{"formula": "Te2Ta2O9", "sg": "Fdd2", "xc": "DFT (PBE)", "remark": "doubtful", "hole mass (harmonic mean over directions) [m_e]": 1.483}
{"formula": "GaB2N2P", "sg": "Cm", "case": "at 5 GPa", "xc": "rev-vdW-DF2", "remark": "doubtful", "hole mass (harmonic mean over directions) [m_e]": 0.487}
{"formula": "RbZn2BO3Cl2", "sg": "R32", "xc": "SCAN", "hole mass (harmonic mean over directions) [m_e]": 1.971}
{"formula": "rhombohedral Ba2BiTaO6", "case": "+1% (0001) biaxial strain", "xc": "DFT (PBE)", "remark": "doubtful", "hole mass (harmonic mean over directions) [m_e]": 0.429}
{"formula": "Ca2AsCl", "sg": "P3m1", "xc": "r2SCAN meta-GGA", "remark": "doubtful", "hole mass (harmonic mean over directions) [m_e]": 1.041}
{"formula": "indium aluminum gallium oxide (In2AlGaO6)", "sg": "R3", "xc": "GLLB-SC", "hole mass (harmonic mean over directions) [m_e]": 1.967}
{"formula": "SnPtS2Se2", "sg": "Pm", "xc": "PBE+D3(BJ)", "remark": "doubtful: the gap is so narrow that the bands may be inverted", "hole mass (harmonic mean over directions) [m_e]": 0.299}
{"formula": "Rb2KAsF6", "sg": "Fm-3m", "case": "[001]–[110] shear strain: +2.25%", "xc": "MS2", "remark": "doubtful", "hole mass (harmonic mean over directions) [m_e]": 2.034}
{"formula": "MgCdZn2Te4", "sg": "Cm", "xc": "GLLB-SC", "hole mass (harmonic mean over directions) [m_e]": 0.309}
{"formula": "ScGaGeSiO7", "sg": "P1", "case": "-3% biaxial strain parallel to (001), zero out-of-plane strain", "xc": "optB88-vdW", "hole mass (harmonic mean over directions) [m_e]": 1.692}
{"formula": "scandium indium nitride (Sc5InN6)", "sg": "P2/m", "case": "+2.4% (001) biaxial strain", "xc": "DFT (PBE)", "hole mass (harmonic mean over directions) [m_e]": 0.431, "energy relative to the unstrained cell [meV/atom]": 18.04, "mean in-plane stress, positive in tension [GPa]": 9.855}
{"formula": "HfSnS4", "sg": "P-3m1", "xc": "DFT (PBEsol)", "hole mass (harmonic mean over directions) [m_e]": 0.685}
{"formula": "barium zirconium titanium oxide (Ba2ZrTiO6)", "sg": "P4/mmm", "case": "pressure: 2 GPa", "xc": "PW91", "remark": "doubtful", "hole mass (harmonic mean over directions) [m_e]": 1.212}
{"formula": "BaSrZr2O6", "sg": "Amm2", "case": "+1.5% uniaxial strain along [010], other dimensions held", "xc": "DFT-LDA", "hole mass (harmonic mean over directions) [m_e]": 1.293}
{"formula": "H2Mg2SiO5", "sg": "Imm2", "case": "+2% biaxial strain parallel to (001), zero out-of-plane strain", "xc": "r2SCAN meta-GGA", "remark": "doubtful", "hole mass (harmonic mean over directions) [m_e]": 6.291}
{"formula": "SnGeSi4", "sg": "Imm2", "case": "+1.5% biaxial strain parallel to (001), zero out-of-plane strain", "xc": "DFT (PBEsol)", "remark": "doubtful: the gap is so narrow that the bands may be inverted", "hole mass (harmonic mean over directions) [m_e]": 0.142}